Simulation summary

## Si4GeC3 (space group P-43m), N substituting for Ge, 1 in 4
PBE results
N(E) within ~0.4 eV of E_F: 0.051 states/eV per atom

## ordered Ge₁.₅Si₁.₅N₄ (space group P-6), Sb substitutional on Ge, 1 in every 6 substituted
PBE results
ΔE_sub: 3.89 eV

## rock-salt KCl (space group Fm-3m), (001) surface, 15.6 Å film
r2SCAN results
VBM depth below vacuum: 6.55 eV
lab value: KCl (Fm-3m): ionisation energy 8.72 eV (photoelectric threshold)

## ordered Zr₀.₂₅Ti₀.₇₅Si₂ (space group Amm2), Ge substitutional on Si (next to 2 Si and 4 Ti), 6.25% Ge doping
r2SCAN results
unit-cell parameter a: 7.187 Å
unit-cell parameter b: 3.576 Å
cell parameter along the c axis: 13.99 Å
⟨d⟩ from the doped site to its 6 NNs: 2.542 Å
volume change per atom: 0.903 %

## NiPd(001) (space group Pmmn), slab thickness = 10.8 Å
vdW-DF-cx results
remark: doubtful: it includes the strain energy of another functional's geometry
surface energy γ: 2.22 J/m2

## MoGeSi(100) (space group Pmn2₁), slab thickness = 6.7 Å
LDA results
theoretical band gap: 0.00 eV

## W₂VN₃(010) (space group Amm2), slab thickness = 5.7 Å
PBE results
mean NN distance: 2.056 Å
vertical distance between the film's topmost and bottommost nuclei: 4.175 Å
smallest interatomic separation: 1.972 Å

## ordered HfGe₀.₅Si₀.₅O₄ (space group C2), neutral O vacancy (next to 1 Ge), 24-atom host supercell, chemical potentials taken from the elemental phases
MACE-MPA-0 (machine-learned potential) results
E_form: 4.18 eV